According to r²SCAN, from the optical spectrum, MgHgIn [P4mm] has a conduction-electron plasma energy of 7.81 eV.
According to HSE06, Be(OH)F [Pmn21] has a volume of 8.5 A^3/atom.